Calculated properties

When FeRuAg2O8 (space group I-4) is calculated with PBEsol, the net magnetization is 0.1 μB per atom.

We ran PBEsol on Ni2CuSn4 (space group R-3m) (+1% equibiaxial strain in (0001)) and found that its density of electronic states g(E) within roughly 0.2 eV on either side of the Fermi level is 0.359 states/eV per atom, its strain energy is 1.880 meV per atom and its half-trace of the in-plane stress tensor (compression negative) is 1.719 GPa.

When Cr6InP (space group Pm-3) is calculated with HSEsol (remark: without LO-TO splitting), the highest-frequency Γ mode without LO–TO splitting is 377 1/cm.

When CuAsN2 (space group P1) is calculated with PET-MAD-S 1.6 (machine-learned potential), the shear sound speed (polycrystalline) is 2.838 km/s and the Debye temperature derived from elastic moduli is 417.3 K.

We ran SG4 on C6H6N2O2Se (space group P-1) and found that its theoretical lowest direct band-gap energy E_dir is 2.530 eV.

We ran GW (G0W0@r2SCAN) on Al6BAs7 (space group R3m) and found that its theoretical bandgap is 1.2 eV.

We ran HSE06 on W2Pb2S5Se3 (space group P3m1) (at 0.5 GPa) and found that its theoretical bandgap is 0.0 eV.

When Cs2Zn2AsP (space group P-6m2) is calculated with HSE06, the absorption edge at α = 10 μm⁻¹ is 2.019 eV, the reflectance at 589 nm is 28.05 %, the RI at 589 nm is 3.148, the extinction coefficient at 589 nm is 0.543, the RI at 193 nm is 1.646 and the extinction coefficient at 193 nm is 1.464.

When TiSnSe4O12 (space group P-1) is calculated with MACE-MPA-0 (machine-learned potential), the Hill-averaged shear modulus GH is 18.57 GPa, the E_VRH is 47.61 GPa, the VRH Poisson's ratio is 0.282, the vL (polycrystal) is 3.916 km/s, the shear sound speed (polycrystalline) is 2.159 km/s and the Debye temperature derived from elastic moduli is 286.6 K.

When HfRuRhIn (space group P-43m) is calculated with LDA (remark: doubtful: it includes the strain energy of another functional's geometry), the energy relative to the ordered F-43m structure is -9.186 meV per atom.

When FeCoAl2 (space group P4/mmm) is calculated with EAM (force field), the lowest zone-center optical phonon frequency (negative if imaginary) is 163.1 1/cm.

We ran r2SCAN on MoNi9As2 (space group P4/mmm) (+3.6% equibiaxial strain in (110)) and found that its mean atomic volume is 12 Å³ per atom.

We ran vdW-DF2 on Sc5Fe4Ga (space group P4/mmm) and found that its theoretical bandgap is 0.0 eV.

When Na2Se (space group Pn-3m) (at the lattice parameters of Ag2Se) is calculated with r2SCAN, the hole effective mass mh* harmonically averaged over directions is 0.895 m_e, the elastic tensor component C11 is 28.24 GPa, the elastic tensor component C12 is 48.69 GPa and the elastic tensor component C44 is -9.15 GPa.

We ran LDA on V (space group Im-3m) (+2% biaxial strain in the (111) plane, other dimensions held) and found that its density of electronic states g(E) within roughly 0.2 eV on either side of the Fermi level is 1.885 states/eV per atom, its avg. Fermi velocity vF is 3.785 10⁵ m/s, its strain energy is 12.69 meV per atom and its half-trace of the in-plane stress tensor (compression negative) is 7.577 GPa.

We ran HSE06+D3(BJ) on HfZr2PtS8 (space group P2/m) (on the lattice of HfZr2PtSe8) and found that its theoretical bandgap is 1.9 eV.